Simulation summary

When P substituting for Si (site 5 of 5) in Sn5Ge2Si5 (P3m1) (1 in 15) is calculated with PBEsol, the electronic density of states near the Fermi level (within about 0.4 eV) is 0.150 states/eV per atom.
We ran N12 on indium-site cadmium (next to 6 Pd) in Y2PtPd3In2 (P3m1, trigonal) (1 of 8 replaced) (remark: doubtful: it includes the strain energy of another functional's geometry) and found that its substitutional energy is 0.5 eV.
We ran r2SCAN on Ti substituting for Zr in Hf3Zr3In (P63/m) (1 in 12) and found that its electronic density of states near the Fermi level (within about 0.4 eV) is 0.947 states/eV per atom.
We ran r2SCAN on a neutral barium vacancy defect in Ba2GaAl4Si3 (P-4m2, tetragonal) (vs. pure elements, 30 atoms/cell) and found that its defect formation energy is 2.4 eV.